Calculations on the Ba-Pt-Ag-Sn compound Ba2Pt3AgSn4 (space group P-4m2, no. 115) with LDA yield a density of states N(E) averaged over approximately EF ± 0.2 eV of 0.510 states/eV per atom. With LDA, we obtain for LiLuNiGe (space group F-43m) (on the lattice of LiLuNiSi) a net magnetic moment μ of 0.0 μB per atom. With HSE12s, we obtain for HgAl2Po4 (space group I-4, no. 82) (under biaxial strain of +2% in the (001) plane) a computed E_gap of 0.8 eV. Calculations on Sc3Ga2Al3As8 (space group Cmm2) with r2SCAN yield an electron effective mass of 0.28 mₑ. With rSCAN, we obtain for tungsten molybdenum silicide (W3MoSi2) (space group Fmm2, no. 42) a density of states N(E) averaged over approximately EF ± 0.2 eV of 0.585 states/eV per atom. With HSE06, we obtain for C10H8I2N2Pt (space group C2/c, no. 15) (remark: doubtful) an electron effective mass of 2.67 mₑ. Calculations on BaLuCuS2Te (space group Cmcm) with PBEsol yield an orientationally averaged effective hole mass (harmonic average) of 0.379 mₑ. Calculations on Nb2TiSiC4 (space group P3m1) with r2SCAN yield a ΔHf of -0.1 eV/atom. With r2SCAN, we obtain for Zr2As2Te (space group Immm, no. 71) a density of states N(E) averaged over approximately EF ± 0.2 eV of 0.109 states/eV per atom. With PET-MAD-S 1.6+D3(BJ) (machine-learned potential), we obtain for C14H12F4Br2N2 (space group P21/c, no. 14) a modulus of rigidity (Hill average) of 5.51 GPa, a VRH Young's modulus of 13.84 GPa and a polycrystalline Poisson's ratio ν (Hill average) of 0.256. Calculations on Rh4NiCu5 (space group P3m1) with MACE-MPA-0 (machine-learned potential) yield an elastic constant C44 of 56.14 GPa, a polycrystalline Poisson's ratio ν (Hill average) of 0.326, a polycrystalline longitudinal sound velocity of 5.165 km/s, a polycrystalline shear wave velocity of 2.627 km/s and a Debye temperature ΘD from the average sound velocity of 372.8 K. With r2SCAN, we obtain for FeSbTe (space group P21/c, no. 14) (uniaxially strained by +0.75% along [100]) an atomic volume of 20 Å^3/atom.